DFT results

When trigonal Sr₂Pd₄InSn [P-3m1, trigonal] is calculated with r2SCAN meta-GGA, the imaginary dielectric function ε2 (interband only) at 3 eV is 5.8 and the imaginary dielectric function ε2 (interband only) at 5 eV is 4.6. When tetragonal MgZrSn [P4/nmm, tetragonal] is calculated with r2SCAN meta-GGA, the imaginary dielectric function ε2 (interband only) at 3 eV is 12 and the imaginary dielectric function ε2 (interband only) at 5 eV is 11. We ran r2SCAN meta-GGA on cubic Nb₆WIn [Pm-3, cubic] and found that its imaginary dielectric function ε2 (interband only) at 3 eV is 17 and its imaginary dielectric function ε2 (interband only) at 5 eV is 11. When Mg8ZnIn2 [Immm] is calculated with r2SCAN meta-GGA, the imaginary dielectric function ε2 (interband only) at 3 eV is 7.1 and the imaginary dielectric function ε2 (interband only) at 5 eV is 1.1. We ran r2SCAN meta-GGA on Tb2Au2In [P4/mbm] and found that its imaginary dielectric function ε2 (interband only) at 0.5 eV is 58, its imaginary dielectric function ε2 (interband only) at 0.75 eV is 49, its imaginary dielectric function ε2 (interband only) at 1 eV is 37, its imaginary dielectric function ε2 (interband only) at 1.25 eV is 30, its imaginary dielectric function ε2 (interband only) at 1.5 eV is 26 and its imaginary dielectric function ε2 (interband only) at 2 eV is 11. When tetragonal MoCrIr₆ [P4/mmm, tetragonal] is calculated with r2SCAN meta-GGA, the imaginary dielectric function ε2 (interband only) at 0.5 eV is 88, the imaginary dielectric function ε2 (interband only) at 0.75 eV is 58, the imaginary dielectric function ε2 (interband only) at 1 eV is 50, the imaginary dielectric function ε2 (interband only) at 1.25 eV is 45, the imaginary dielectric function ε2 (interband only) at 1.5 eV is 42 and the imaginary dielectric function ε2 (interband only) at 2 eV is 44. We ran r2SCAN meta-GGA on hexagonal Y₃Cu₂In₃ [P-62m, hexagonal] and found that its imaginary dielectric function ε2 (interband only) at 3 eV is 13 and its imaginary dielectric function ε2 (interband only) at 5 eV is 5.2. When rhombohedral InHfSe₂ [R3m, rhombohedral] is calculated with r2SCAN+rVV10, the imaginary dielectric function ε2 (interband only) at 3 eV is 8.6 and the imaginary dielectric function ε2 (interband only) at 5 eV is 8.4. When tetragonal MoFeIr₂ [I4/mmm, tetragonal] is calculated with r2SCAN meta-GGA, the imaginary dielectric function ε2 (interband only) at 0.5 eV is 42, the imaginary dielectric function ε2 (interband only) at 0.75 eV is 33, the imaginary dielectric function ε2 (interband only) at 1 eV is 36, the imaginary dielectric function ε2 (interband only) at 1.25 eV is 38, the imaginary dielectric function ε2 (interband only) at 1.5 eV is 33 and the imaginary dielectric function ε2 (interband only) at 2 eV is 36. We ran r2SCAN meta-GGA on cubic Ni₇As [Fm-3m, cubic] and found that its imaginary dielectric function ε2 (interband only) at 3 eV is 11 and its imaginary dielectric function ε2 (interband only) at 5 eV is 7.7. We ran r2SCAN meta-GGA on orthorhombic SrPt₃Ge [Cmcm, orthorhombic] and found that its imaginary dielectric function ε2 (interband only) at 3 eV is 12 and its imaginary dielectric function ε2 (interband only) at 5 eV is 5.2. We ran r2SCAN+rVV10 on Y2AsTe [P63/mmc] and found that its imaginary dielectric function ε2 (interband only) at 3 eV is 7.4 and its imaginary dielectric function ε2 (interband only) at 5 eV is 9.7. When monoclinic Y₄GeBiTe₂ [P2/m, monoclinic] is calculated with r2SCAN+rVV10, the imaginary dielectric function ε2 (interband only) at 0.5 eV is 1.2, the imaginary dielectric function ε2 (interband only) at 0.75 eV is 0.28, the imaginary dielectric function ε2 (interband only) at 1 eV is 0.23, the imaginary dielectric function ε2 (interband only) at 1.25 eV is 3.0, the imaginary dielectric function ε2 (interband only) at 1.5 eV is 7.1 and the imaginary dielectric function ε2 (interband only) at 2 eV is 11. When hexagonal MgRh₆Ge₄ [P-6m2, hexagonal] is calculated with r2SCAN meta-GGA, the imaginary dielectric function ε2 (interband only) at 3 eV is 13 and the imaginary dielectric function ε2 (interband only) at 5 eV is 9.6. When Zr6CoSb2 [P-62m] is calculated with r2SCAN meta-GGA, the imaginary dielectric function ε2 (interband only) at 0.5 eV is 52, the imaginary dielectric function ε2 (interband only) at 0.75 eV is 31, the imaginary dielectric function ε2 (interband only) at 1 eV is 29, the imaginary dielectric function ε2 (interband only) at 1.25 eV is 34, the imaginary dielectric function ε2 (interband only) at 1.5 eV is 29 and the imaginary dielectric function ε2 (interband only) at 2 eV is 21. We ran r2SCAN meta-GGA on orthorhombic Ba₃In₂Sn₂ [Immm, orthorhombic] and found that its imaginary dielectric function ε2 (interband only) at 3 eV is 12 and its imaginary dielectric function ε2 (interband only) at 5 eV is 5.2. When tetragonal Sr₂PtCuN [P4/mmm, tetragonal] is calculated with r2SCAN meta-GGA, the imaginary dielectric function ε2 (interband only) at 3 eV is 13 and the imaginary dielectric function ε2 (interband only) at 5 eV is 3.8. When orthorhombic Ti₆C₄Bi [Cmcm, orthorhombic] is calculated with r2SCAN meta-GGA, the imaginary dielectric function ε2 (interband only) at 0.5 eV is 60, the imaginary dielectric function ε2 (interband only) at 0.75 eV is 38, the imaginary dielectric function ε2 (interband only) at 1 eV is 26, the imaginary dielectric function ε2 (interband only) at 1.25 eV is 21, the imaginary dielectric function ε2 (interband only) at 1.5 eV is 19 and the imaginary dielectric function ε2 (interband only) at 2 eV is 17. When MgVRuIr [F-43m] is calculated with r2SCAN meta-GGA, the imaginary dielectric function ε2 (interband only) at 3 eV is 31 and the imaginary dielectric function ε2 (interband only) at 5 eV is 9.2. We ran r2SCAN meta-GGA on tetragonal SrPd₂In₂ [I4/mmm, tetragonal] and found that its imaginary dielectric function ε2 (interband only) at 3 eV is 5.6 and its imaginary dielectric function ε2 (interband only) at 5 eV is 4.8. When hexagonal Zr₂Si [P-62m, hexagonal] is calculated with r2SCAN meta-GGA, the imaginary dielectric function ε2 (interband only) at 3 eV is 15 and the imaginary dielectric function ε2 (interband only) at 5 eV is 8.2. We ran r2SCAN meta-GGA on LaMg10Ag2 [Fmmm] and found that its imaginary dielectric function ε2 (interband only) at 0.5 eV is 124, its imaginary dielectric function ε2 (interband only) at 0.75 eV is 68, its imaginary dielectric function ε2 (interband only) at 1 eV is 45, its imaginary dielectric function ε2 (interband only) at 1.25 eV is 35, its imaginary dielectric function ε2 (interband only) at 1.5 eV is 32 and its imaginary dielectric function ε2 (interband only) at 2 eV is 16. When Mo2Ni5Ir2 [P-1] is calculated with r2SCAN meta-GGA, the imaginary dielectric function ε2 (interband only) at 0.5 eV is 140, the imaginary dielectric function ε2 (interband only) at 0.75 eV is 92, the imaginary dielectric function ε2 (interband only) at 1 eV is 70, the imaginary dielectric function ε2 (interband only) at 1.25 eV is 52, the imaginary dielectric function ε2 (interband only) at 1.5 eV is 44 and the imaginary dielectric function ε2 (interband only) at 2 eV is 38. When La5Cu2Ga5 [C2/m] is calculated with r2SCAN meta-GGA, the imaginary dielectric function ε2 (interband only) at 3 eV is 10 and the imaginary dielectric function ε2 (interband only) at 5 eV is 7.4. When trigonal ordered Sr₀.₅Ca₀.₅GaAl [P-3m1, trigonal] is calculated with r2SCAN meta-GGA, the imaginary dielectric function ε2 (interband only) at 0.5 eV is 38, the imaginary dielectric function ε2 (interband only) at 0.75 eV is 30, the imaginary dielectric function ε2 (interband only) at 1 eV is 17, the imaginary dielectric function ε2 (interband only) at 1.25 eV is 15, the imaginary dielectric function ε2 (interband only) at 1.5 eV is 26 and the imaginary dielectric function ε2 (interband only) at 2 eV is 17. When CaAu10Ga2 [Fmmm] is calculated with r2SCAN meta-GGA, the imaginary dielectric function ε2 (interband only) at 3 eV is 7.0 and the imaginary dielectric function ε2 (interband only) at 5 eV is 5.1. When monoclinic PtCu₅ [C2/m, monoclinic] is calculated with r2SCAN meta-GGA, the imaginary dielectric function ε2 (interband only) at 3 eV is 9.5 and the imaginary dielectric function ε2 (interband only) at 5 eV is 5.4. When monoclinic PdSnSe₄ [P2/m, monoclinic] is calculated with r2SCAN+rVV10, the imaginary dielectric function ε2 (interband only) at 0.5 eV is 4.2, the imaginary dielectric function ε2 (interband only) at 0.75 eV is 11, the imaginary dielectric function ε2 (interband only) at 1 eV is 15, the imaginary dielectric function ε2 (interband only) at 1.25 eV is 23, the imaginary dielectric function ε2 (interband only) at 1.5 eV is 23 and the imaginary dielectric function ε2 (interband only) at 2 eV is 22. When orthorhombic Hf₄Ni₃Cu [Pmm2, orthorhombic] is calculated with r2SCAN meta-GGA, the imaginary dielectric function ε2 (interband only) at 3 eV is 12 and the imaginary dielectric function ε2 (interband only) at 5 eV is 9.4. We ran r2SCAN meta-GGA on SmAlGe [I41md] and found that its imaginary dielectric function ε2 (interband only) at 3 eV is 13 and its imaginary dielectric function ε2 (interband only) at 5 eV is 11. We ran r2SCAN meta-GGA on GdZnTl [P63/mmc] and found that its imaginary dielectric function ε2 (interband only) at 0.5 eV is 31, its imaginary dielectric function ε2 (interband only) at 0.75 eV is 23, its imaginary dielectric function ε2 (interband only) at 1 eV is 23, its imaginary dielectric function ε2 (interband only) at 1.25 eV is 28, its imaginary dielectric function ε2 (interband only) at 1.5 eV is 25 and its imaginary dielectric function ε2 (interband only) at 2 eV is 22. We ran r2SCAN meta-GGA on tetragonal ordered LaPt₂Ge₁.₅Si₀.₅ [P-4m2, tetragonal] and found that its imaginary dielectric function ε2 (interband only) at 0.5 eV is 58, its imaginary dielectric function ε2 (interband only) at 0.75 eV is 43, its imaginary dielectric function ε2 (interband only) at 1 eV is 26, its imaginary dielectric function ε2 (interband only) at 1.25 eV is 19, its imaginary dielectric function ε2 (interband only) at 1.5 eV is 16 and its imaginary dielectric function ε2 (interband only) at 2 eV is 12.